First-principles data

formula, space group, theory, result
NiPS3, C2/m, r²SCAN+rVV10, "√⟨u_a²⟩ of Ni at 298 K 0.084 Å; square root of the b-axis mean-square displacement of Ni at 298 K 0.086 Å; u_rms,∥c(Ni, 298 K) 0.113 Å; √⟨u_a²⟩ of P at 298 K 0.074 Å; square root of the b-axis mean-square displacement of P at 298 K 0.074 Å; u_rms,∥c(P, 298 K) 0.098 Å"
La2Ni2O5, C2/c, r²SCAN+U, "√⟨u_a²⟩ of La at 298 K 0.077 Å; square root of the b-axis mean-square displacement of La at 298 K 0.082 Å; u_rms,∥c(La, 298 K) 0.081 Å; √⟨u_a²⟩ of Ni at 298 K 0.067 Å; square root of the b-axis mean-square displacement of Ni at 298 K 0.072 Å; u_rms,∥c(Ni, 298 K) 0.070 Å"
La2(SeO3)3 (lanthanum selenite), "Pnma, no. 62", r2SCAN meta-GGA, "√⟨u_a²⟩ of O at 298 K 0.104 Å; square root of the b-axis mean-square displacement of O at 298 K 0.130 Å; u_rms,∥c(O, 298 K) 0.114 Å"
BeAl2SiN4, "I-42m, no. 121", r2SCAN meta-GGA, "u_rms,∥c(Be, 298 K) 0.068 Å; root-mean-square displacement of beryllium perpendicular to the c axis at 298 K 0.071 Å; u_rms,∥c(Al, 298 K) 0.054 Å; root-mean-square displacement of aluminum perpendicular to the c axis at 298 K 0.053 Å; u_rms,∥c(Si, 298 K) 0.048 Å; root-mean-square displacement of silicon perpendicular to the c axis at 298 K 0.050 Å"
LiTl2CuSe4, "I-4, no. 82", r²SCAN+rVV10, "u_rms,∥c(Se, 298 K) 0.126 Å; root-mean-square displacement of selenium perpendicular to the c axis at 298 K 0.126 Å"
AgIn(SeO4)2, "C2/m, no. 12", r2SCAN meta-GGA, "√⟨u_a²⟩ of Ag at 298 K 0.156 Å; square root of the b-axis mean-square displacement of Ag at 298 K 0.200 Å; u_rms,∥c(Ag, 298 K) 0.118 Å; √⟨u_a²⟩ of In at 298 K 0.100 Å; square root of the b-axis mean-square displacement of In at 298 K 0.092 Å; u_rms,∥c(In, 298 K) 0.107 Å"
Sc8Te, "P-62m, no. 189", r2SCAN meta-GGA, "u_rms,∥c(Sc, 298 K) 0.101 Å; root-mean-square displacement of scandium perpendicular to the c axis at 298 K 0.089 Å; u_rms,∥c(Te, 298 K) 0.074 Å; root-mean-square displacement of tellurium perpendicular to the c axis at 298 K 0.093 Å"
tavorite LiFe(SO4)F, P-1, r²SCAN+U, "√⟨u_a²⟩ of S at 298 K 0.079 Å; square root of the b-axis mean-square displacement of S at 298 K 0.098 Å; u_rms,∥c(S, 298 K) 0.104 Å; √⟨u_a²⟩ of O at 298 K 0.109 Å; square root of the b-axis mean-square displacement of O at 298 K 0.128 Å; u_rms,∥c(O, 298 K) 0.132 Å"